Computed values

Q: What does optB88-vdW//rev-vdW-DF2 give for CHC on O-precovered Rh(111) (6.0 O/nm²) (1.01 nm² of surface per periodic cell) (remark: the same calculation in rev-vdW-DF2 missed its lab check on clean surfaces)?
A: The formation energy (against CH4(g) and H2(g)) is 3.37 eV and the change in adsorption energy from the clean surface (positive if weaker) is 0.80 eV.

Q: What does r2SCAN+rVV10 give for a freestanding (0001)-oriented α-Al2O3 (corundum structure, R-3c) film 8 cation layers thick (1 O replaced with 1 NH per face per 20 Å² surface unit cell, indices based on a 4.8 × 4.8 × 13.0 Å unit cell) (remark: not checked against measurements)?
A: The mean cation Bader charge in cation layer 1 (counted from the surface, mean of both faces) is 2.46 e, the mean cation Bader charge in cation layer 2 (counted from the surface, mean of both faces) is 2.51 e, the mean cation Bader charge in cation layer 3 (counted from the surface, mean of both faces) is 2.52 e and the mean cation Bader charge in cation layer 4 (counted from the surface, mean of both faces) is 2.52 e.

Q: What does optB88-vdW on rev-vdW-DF2 geometries give for an ordered monolayer of C6H6O (R-OH → RO* + H*, R = phenyl, H* on a surface anion) on bare Cu2O(111) (remark: not checked against measurements; a non-stoichiometric surface may be more stable; a small difference, which magnifies errors; at one density or more, not every molecule is bonded to the surface; at one density or more, protons moved, so the layer isn't quite the equation's product; at one density or more, includes a rearrangement of the surface)?
A: The reaction energy per added molecule (on going from 3.23 to 4.84 per nm², negative if favourable) is -1.1 eV.

Task: estimate the r2SCAN ΔSCF on r2SCAN+rVV10 geometries result for an N atom (in C2H10HfN3; bonded to 2 H and Hf; one of 2 alike) of the adsorbed product of the step N-Hf(NH2)(NMe2)2* + NH3 → N-Hf(NH2)2(NMe2)* + HNMe2 (earlier: Hf(NMe2)4 binds at N-H and loses NMe2 as HNMe2, then NH3 replaces the grafted group's NMe2 with NH2, releasing HNMe2) on β-Si3N4(0001) with 6.0 NH2 and 6.0 NH per nm² (coverage 0.67 per nm²) (remark: its lab check passed, but had no case like this; the product may have lower forms).
Answer: core-level N 1s binding energy (from the vacuum level of the adsorbate-free surface, calibrated to one measured line) 401.00 eV, core-level N 1s binding-energy shift (relative to the substrate's own line) 0.58 eV, initial-state part of the N 1s shift (relative to the substrate's own line) -0.26 eV and final-state (screening) part of the N 1s shift (relative to the substrate's own line) 0.84 eV

Q: What does RPBE//rev-vdW-DF2 give for the cyclo[CH2CH2CH2CH2CH2CH2CHCH] surface species on iridium (111) (remark: the same calculation in rev-vdW-DF2 missed its lab check)?
A: The adsorption energy (negative if bound) is -0.27 eV and the formation energy (against CH4(g) and H2(g)) is 7.79 eV.

Task: estimate the PBEsol ΔSCF on r2SCAN+rVV10 geometries result for a C atom (in C7H6O; bonded to H, O and C, and to O of the surface) of reacted benzaldehyde (inserted into a surface Si-O bond) on dehydrated amorphous SiO2 with strained, exposed Si sites and 1.4 free OH/nm² (surface coverage 0.69 nm⁻²) (remark: not checked against measurements; one small patch, and a learned potential made the glass; the surface is metastable, as it has a lower form; other products may be lower).
Answer: core-level C 1s binding-energy shift (relative to C bonded to H, O and C in gaseous benzaldehyde) 0.74 eV

Task: estimate the r2SCAN+rVV10 result for a full inhibitor layer of trichloro(propyl)silane (bound by Si(nPr)Cl3 + H* → SiC3H7Cl2* + HCl) on amorphous HfO2 surface bearing 6.7 OH groups per nm² (supercell area 1.19 nm², surface density 2.5 molecules per nm²) (remark: one patch of a glass that a learned potential made).
Answer: diameter of the widest opening once the most weakly held molecule is removed 5.2 Å, fraction of the surface covered by the molecules' van der Waals spheres 0.82, diameter of the widest opening 2.7 Å and mean height of the molecules' top atoms above the surface 4.2 Å

Q: What does ωB97X-D3(BJ) give for the reactant complex of the gas-phase abstraction CuCl + H → Cu + HCl (doublet state)?
A: The Cu-Cl distance (bond that the reaction breaks) is 2.13 Å, the Cu-Cl Mayer bond order (bond that the reaction breaks) is 0.93, the H-Cl distance (bond that the reaction forms) is 3.61 Å and the H-Cl Mayer bond order (bond that the reaction forms) is 0.05.

Q: What does rev-vdW-DF2 with HSE06 band edges give for the point defect P_{Pb} in tetragonal perovskite lead titanate (chemical potentials referenced to the elemental phases) (remark: not checked against measurements)?
A: The formation energy with Fermi level in mid gap is 0.66 eV and the most stable charge with Fermi level in mid gap is 1 e.

Task: estimate the B2GP-PLYP-D3(BJ)//ωB97X-D3(BJ) result for gaseous GeMe3(NHtBu) (name: (tert-butylamino)trimethylgermane) (remark: not checked against measurements).
Answer: vertical ionization energy 8.06 eV and adiabatic ionization energy 7.52 eV

Task: estimate the harmonic transition-state theory on optB88-vdW//rev-vdW-DF2 result for the reaction CH3N* → CH2N* + H* on N-terminated ε-TaN(10-11) (remark: the same calculation in rev-vdW-DF2 missed its lab check on barriers).
Answer: log10 of the forward rate constant in s⁻¹ (200 °C) 5.1, log10 of the forward rate constant in s⁻¹ (300 °C) 6.5, log10 of the forward rate constant in s⁻¹ (400 °C) 7.4 and log10 of the backward rate constant in s⁻¹ (300 °C, per site at unit coverages) 2.8

Q: What does r2SCAN ΔSCF on r2SCAN+rVV10 geometries give for a surface Ti atom (bonded to 5 O, and to N of the adsorbate; 0.4 Å below the adsorbate-free surface's top heavy atom) beside the adsorbed product of the step SiMe3(NMe2) → SiMe3* + NMe2* on bare anatase TiO2(101) (coverage 0.86 per nm²) (remark: its lab check passed, but had no case like this; the product may have lower forms; less sure for a transition metal in a compound)?
A: The core-level Ti 2p3/2 binding-energy shift (relative to the substrate's own line) is -0.44 eV, the initial-state part of the Ti 2p3/2 shift (relative to the substrate's own line) is -0.39 eV and the final-state (screening) part of the Ti 2p3/2 shift (relative to the substrate's own line) is -0.05 eV.

Task: estimate the ωB97M-V/C-PCM//B3LYP-D4 result for the aqueous cleavage of the Si-N bond of Si(NH2)2(OH)-NHSiH3 (a cluster model of silicon nitride) by NH2OH (by its O) (1 M etchant, 3 more waters treated explicitly, associative channel) (remark: this method missed its lab check; the change with temperature is unreliable; probably overstates the barrier, as another protonated group would leave first; ωB97M-V's Si-N barriers are far below those from measured etch rates).
Answer: log10 of the Eyring rate per bond in s⁻¹ (80 °C, 1 mol/L of etchant) -0.5

Q: What does scalar-relativistic MP2 give for an isolated neutral F–Lu atom pair (lowest-lying state found, unrestricted orbitals) (remark: unlike r2SCAN's)?
A: The net number of unpaired spins (0.45 Å apart) is 2, the net number of unpaired spins (0.5 Å apart) is 2, the net number of unpaired spins (0.6 Å apart) is 2 and the net number of unpaired spins (0.7 Å apart) is 2.

Task: estimate the CCSD(T) with measured sublimation enthalpies result for the reaction Ru(MeCp)2(g) + 10/3 HCHO(g) → Ru(s) + 6 C2H2(g) + 10/3 CO(g) + 13/3 H2(g).
Answer: reaction enthalpy at 298 K 12.69 eV

Q: What does B2GP-PLYP-D3(BJ)//ωB97X-D3(BJ) give for gaseous SnPhCl3 (name: trichloro(phenyl)tin) (remark: not checked against measurements)?
A: The vertical ionization energy is 9.87 eV, the adiabatic ionization energy is 9.54 eV, the vertical electron affinity is 0.43 eV, the adiabatic electron affinity is 1.86 eV and the anion vertical detachment energy is 3.28 eV.

Q: What does PBEsol give for LiPd2Sn (No. 225) (cell and coordinates from the r²SCAN meta-GGA) (remark: the lattice has imaginary phonons at 295 K in one or more functionals)?
A: The ballistic conductance per area (across the (001) plane) is 0.908 ×10¹⁵ S/m², the ballistic conductance per area (across the (110) plane) is 0.898 ×10¹⁵ S/m² and the ballistic conductance per area (across the (111) plane) is 0.914 ×10¹⁵ S/m².

Q: What does r2SCAN+rVV10 give for Gd-doped rocksalt Al0.67Sc0.33N with 2.08% of the cation sites substituted (stress-free, Al31Sc16GdN48 SQS supercell, one configuration)?
A: The volume per cation site is 19.05 Å³.

Task: estimate the G0W0 from r2SCAN + r2SCAN+rVV10 relaxation energies result for H on Te's site in ZnTe (F-43m) (remark: spin-orbit coupling matters here, and is left out; not converged with the cell's size; not checked against measurements).
Answer: transition level above valence band (+1/-1) 1.51 eV and transition level above valence band (-1/-2) 2.10 eV

Q: What does LAK on r2SCAN geometries give for an In atom (bonded to 6 O; 3.51 Å from the defect) at interstitial H (charge +1; as a hydroxyl; nearest metals Ga at 2.3 Å, Zn at 2.6 Å, Zn at 2.8 Å, Ga at 3.3 Å and In at 3.5 Å) in low-density non-crystalline InGaZnO4 (mass density 5.24 g/cm³) (remark: such values missed their lab check, which had only other elements; a learned potential made the glass)?
A: The quadrupole coupling C_Q of ¹¹⁵In is 234 MHz.

Q: What does PBEsol give for the point defect Fe_{Ni} in NiAl (nickel monoaluminide) (No. 221) (remark: not checked against measurements; it's magnetic in only some functionals)?
A: The formation energy relative to that of Fe's most stable site (extreme Ni-rich limit, where a native defect costs no energy) is 0.21 eV, the formation energy relative to that of Fe's most stable site (extreme Al-rich limit, where a native defect costs no energy) is 0.00 eV and the formation energy relative to that of Fe's most stable site (chemical potentials midway between their two extremes) is 0.00 eV.

Task: estimate the PBEsol on r2SCAN geometries result for glide on (111) with slip vector 1/2[1-10] in ZnS (zinc sulfide) (No. 216) (shuffle-type slip, 10×10²⁰ e⁻/cm³ of free carriers) (remark: not checked against measurements).
Answer: unstable stacking fault energy (relaxed only along the normal) 786 mJ/m²

Q: What does RPBE-D3//r2SCAN+rVV10 give for benzaldehyde adsorbed on 4H-SiC(0001), with one OH on each top Si atom (molecular adsorption, coverage 1.02 nm⁻²) (remark: not checked against measurements; an idealized termination)?
A: The adsorption energy (negative if bound) is -0.54 eV.

Q: What does PBE0-D3(BJ)/SMD//B3LYP-D4 give for the aqueous cleavage of the Ge-H bond of GeH(GeH3)2-H (a cluster model of germanium) by two HF (microsolvated by 3 additional H2O, c(preassociated etchant) = 1 mol/L, direct path without an adduct) (remark: this method missed its lab check; the change with temperature is unreliable; ωB97M-V's barriers for Ge and SiGe are far above those from measured etch rates)?
A: The log10 of the Eyring rate per bond in s⁻¹ (80 °C, 1 mol/L of preassociated etchant) is -9.0.